DFT results

1. oP10-iron tetraboride: r2SCAN, with independent particles optical constant k of the film at 365 nm 1.77, film n at 365 nm 3.30
2. Li7SbO6 (R3): r²SCAN net spin moment 0.0 μ_B/atom